DFT results

Cu$_{15}$RhB$_{16}$S$_{32}$ [No. 81] by r2SCANh -> net spin moment 0.00 Bohr magnetons per atom
ZnIn$_{2}$GeN$_{4}$ [No. 82] by r2SCAN+rVV10 -> net spin moment 0.00 Bohr magnetons per atom
K$_{2}$Ir$_{2}$Pt$_{2}$GaAs$_{3}$ [No. 5] by r2SCAN -> net spin moment 0.00 Bohr magnetons per atom
Ba$_{4}$Al$_{6}$O$_{12}$(O$_{2}$) [No. 42] by r2SCAN -> net spin moment 0.00 Bohr magnetons per atom
Cu3VO4 [P-43n] by r2SCAN -> net spin moment 0.00 Bohr magnetons per atom
Sm$_{18}$Si$_{4}$As$_{17}$ [No. 166] by r2SCAN (remark: 4f moments left out) -> net spin moment 0.00 Bohr magnetons per atom
HeBa$_{4}$Sc$_{4}$O$_{10}$ [No. 123] by r2SCAN -> net spin moment 0.00 Bohr magnetons per atom
V3(PO4)2 [Cmc21] by r2SCAN+U -> net spin moment 0.00 Bohr magnetons per atom
ThAsS [No. 129] by r2SCAN -> net spin moment 0.00 Bohr magnetons per atom
La$_{7}$C$_{36}$O$_{6}$ [No. 162] by r2SCAN+rVV10 -> net spin moment 0.00 Bohr magnetons per atom
ZrTi3O8 [C222] by r2SCAN -> net spin moment 0.00 Bohr magnetons per atom
Bi4GaGe4O14(AsO4) [P-1] by r2SCANh -> net spin moment 0.00 Bohr magnetons per atom